DFT results

## InAu3O6 (P-1)
MACE-MPA-0+D3(BJ) (machine-learned potential) results
volume: 14 Å³/atom

## SrHOCl (P63mc), +0.75% biaxial strain in the (11-20) plane
HSE06 results
volume: 19 Å³/atom